Simulation summary

1. CoPtCuAl6 in P4mm: MACE-MPA-0 (machine-learned potential) arithmetic mean of the Voigt and Reuss shear moduli 53.14 GPa, Hill-averaged Young's modulus 139.0 GPa, C11 220.5 GPa, C12 45.64 GPa, C13 79.57 GPa, C33 242.3 GPa
2. Y6Au4AlGa in Cmmm: PET-OMat-S (machine-learned potential) energy relative to the I4/mmm ordering -1.850 meV atom⁻¹